DFT results

Calculations on a surface Ta atom (bonded to 3 N, and to Mo of the adsorbate; level with the adsorbate-free surface's top heavy atom) beside reacted MoCl5 (split into Cl2Mo (on Ta) and 3 × Cl (on Ta)) on bare θ-TaN(0001), ending in Ta (surface coverage 1.12 nm⁻²) with r²SCAN+rVV10 (remark: the surface is metastable, as it has a lower form; other products may be lower) yield a smallest bonded Ta–N distance of 2.23 angstrom, a maximum Ta–N bond length of 2.25 angstrom and an interatomic distance of the Ta-Mo bond (substrate to adsorbate) of 2.55 angstrom.